Computed values

Rb2K2OBr2 (Imm2) was studied in SevenNet-0 (machine-learned potential), where its bulk modulus B equals 18 GPa.
Within PET-OMAD-S (machine-learned potential), HTaV(010) surface (Cm) (6.4-Å-thick slab) is found to have a surface formation energy of 2.56 J m-2.
Within r²SCAN, a neutral C interstitial in YCBr (C2/m) (24-atom cell) is found to have an average DOS within approximately ±0.4 eV of the Fermi level of 0.130 states/eV per atom.
Al2As5GaIn2 (Cm) was studied in PET-MAD-S 1.6 (machine-learned potential), where its frequency of the lowest Γ-point optical mode (negative values denote imaginary frequencies) equals 53.64 cm⁻¹.
A neutral tantalum vacancy defect (Vac_Ta) (site 1 of 2) in HfSi8Ta2Ti (Pm) (periodic cell with 24 atoms) was studied in r²SCAN, where its average DOS within approximately ±0.4 eV of the Fermi level equals 0.235 states/eV per atom.
Within SevenNet-l3i5 (machine-learned potential), Rb2SnBr4Cl2 (I4/mmm) is found to have a ΔEf of -1.38 eV per atom.
GaIn2N6Sc3 (P3m1) was studied in PET-OMAD-S (machine-learned potential), where its elastic constant C44 equals 57.61 GPa, its frequency of the highest optical mode at Γ in the computed cell equals 640.4 cm⁻¹ and its energy of mixing ΔE_mix (reference states: ScInN2 and ScGaN2, both in space group P3m1) equals 13.85 meV atom⁻¹.
A (100) surface slab of O2Zr (~8 Å thick, outermost O replaced by Se) was studied in LDA, where its calculated lowest direct band-gap energy E_dir equals 1.912 eV.
Within HSE06@PBE, an ultrathin sheet of In2SeTe (P3m1) (2 ML) is found to have a valence band maximum below the vacuum level of 5.50 eV.
Within GGA-PBEsol, Pd3Si2Ti2 (R3m) is found to have an a of 4.184 Å and a unit-cell parameter c of 21.32 Å.
LiPt(11-20) surface (P-6m2) (8.3-Å-thick slab) was studied in LDA, where its work function Φ equals 3.80 eV.
SSeW (R3m) was studied in PBE+rVV10L, where its CBM effective mass equals 0.51 m₀.
Within r²SCAN, a neutral Ti vacancy (site 2 of 4) in Ti3CN2 (C2/m) (36-atom cell) is found to have an average DOS within approximately ±0.4 eV of the Fermi level of 0.283 states/eV per atom.
Experimentally, RuO2 (tetragonal, P42/mnm) has a work function of 5.2 eV. Within GGA-PBE, the (001) surface of RuO2 (P42/mnm) (4.7 Å film) is found to have a work function Φ of 4.50 eV.
Within GGA-PBE, Hf2S3Te (P3m1) (remark: doubtful) is found to have an average DOS within approximately ±0.4 eV of the Fermi level of 0.176 states/eV per atom.
An ultrathin sheet of GeSSb2Te3 was studied in revTPSS (remark: doubtful), where its valence band maximum below the vacuum level equals 4.40 eV.